First-principles data

[r2SCAN+rVV10] Gd-doped polar orthorhombic ZrO₂ (Pca2₁) with Gd on 6.25% of cation sites and charge-compensating vacancies on 1.56% of O sites, (111) film, in-plane biaxial strain +2%, a single quasi-random Zr₃₀Gd₂O₆₃ configuration (remark: not checked against measurements): a-axis length = 5.318 Å, lattice constant b = 5.129 Å, unit-cell dimension along the c axis = 5.162 Å
[r2SCAN+rVV10] charge-compensated Al/Y co-doped polar orthorhombic Hf₀.₅Zr₀.₅O₂ (Pca2_1) with Al on 6.25% and Y on 6.25% of cation sites and vacancies on 3.12% of O sites, fully relaxed, single Hf₁₄Zr₁₄Al₂Y₂O₆₂ SQS (remark: not checked against measurements): a-axis length = 5.232 Å, lattice constant b = 5.050 Å, unit-cell dimension along the c axis = 5.063 Å
[LDA] polar orthorhombic (Pca21) Hf0.5Zr0.5O2 with C on 6.25% of the cation sites, stress-free, one quasi-random Hf15Zr15C2O64 cell (remark: not checked against measurements): a-axis length = 5.191 Å, lattice constant b = 5.006 Å, unit-cell dimension along the c axis = 5.015 Å
[r²SCAN] Ti5Si3 in P63/mcm: unit cell dimension a = 7.452 Å, length of lattice vector c = 5.116 Å; vs measured: a = 7.465, c = 5.162 Å (Mn5Si3 type (D8_8), exact alloy composition not known)